Simulation summary

CaLaZnIn, (110) surface slab, about 8 Å thick, with Eu for the outermost Ca
functional: HSE06
density of states N(E) averaged over approximately EF ± 0.2 eV: 0.466 states/eV per atom
spin polarization ratio near the Fermi energy: 14.14 %
maximum site-projected spin moment: 7.036 Bohr magnetons

Ru₄NiAl₂Ge₃ (space group Cm)
functional: PET-OMat-S (machine-learned potential)
VRH shear modulus G: 69.70 GPa
Hill-averaged Young's modulus: 186.6 GPa
highest zone-center phonon frequency of the computed cell: 322.8 cm^-1
enthalpy of mixing ΔH_mix from the C2/m end members Ru₄NiGe₅ and Ru₄NiAl₅: -39.24 meV atom⁻¹
νH: 0.339
longitudinal sound velocity vl (polycrystalline): 5.627 km s⁻¹

(101̄1) Mg₂Hf₂Pt₃ surface (space group R3̄m), 11.7 Å film
functional: r²SCAN
average nearest-neighbor distance ⟨dNN⟩: 2.643 Å
slab thickness between the outermost nuclei: 10.54 Å
shortest nearest-neighbor distance: 2.565 Å

Pt₃SeS₅, Sb atom occupying a Pt lattice site (next to 6 S) in a sheet, 1 in 9
functional: rev-vdW-DF2
remark: doubtful
CBM depth below vacuum: 4.71 eV

(010) NbPdSi surface (space group Pnma), 9.4 Å film
functional: rMS-RPBEl
remark: doubtful: it includes the strain energy of another functional's geometry
E_surf: 2.41 J m⁻²

In5Sn2Bi4 (space group P2/m), neutral Bi-on-Sn antisite, 33-atom cell, from the pure elements
functional: HSE06
remark: doubtful: it includes the strain energy of another functional's geometry
formation energy E_f: -0.07 eV

(010) MgBi₂O₄ surface (space group C2/m), 5.0 Å film
functional: PBEsol
E_surf: 1.04 J m⁻²

WMo3 (space group P2/m)
functional: r²SCAN
density of states N(E) averaged over approximately EF ± 0.4 eV: 0.570 states/eV per atom

Fr₄OCl₂ (space group I4/mmm)
functional: HISS
calculated band-gap energy: 1.73 eV

(010) CaLaO₄ surface (space group Cm), 4.0 Å film
functional: PBEsol
average nearest-neighbor distance ⟨dNN⟩: 1.921 Å
slab thickness between the outermost nuclei: 2.138 Å
shortest nearest-neighbor distance: 1.366 Å

BaGeAs (space group P6̄m2)
functional: HSE06
density of states N(E) averaged over approximately EF ± 0.2 eV: 0.366 states/eV per atom
average electron speed at the Fermi level: 7.953 10⁵ m/s

iron sesquioxide (space group R3̄c)
functional: PBEsol
unit cell dimension a: 4.711 Å
c-axis lattice parameter: 13.21 Å
crystal density: 6.265 g/cm³
average nearest-neighbor distance ⟨dNN⟩: 1.871 Å
shortest nearest-neighbor distance: 1.871 Å
experimental value: Fe2O3 (α, R-3c): density 5.24 g/cm³ (mineral)

Mg2CdZn2Se5 (space group I-4m2), (100) surface, 6.2 Å film
functional: PBEsol
CBM depth below vacuum: 3.81 eV

Sc3InAl2N6 (space group Pm)
functional: HSE06
calculated largest energy gap near the Fermi level: 2.253 eV
calculated energy gap between occupied and unoccupied states: 2.253 eV

digallium pentatelluride (space group I4/m), Mn atom occupying a Te lattice site (4-fold site), 1 in 20
functional: r²SCAN
net magnetic moment of the simulation cell (spin only): 5 Bohr magnetons
maximum site-projected spin moment: 4.647 Bohr magnetons

TiCoSi (space group P6̄2m), Ni atom occupying a Co lattice site, 1 in 9
functional: LDA
remark: doubtful: it includes the strain energy of another functional's geometry
substitutional energy: 0.03 eV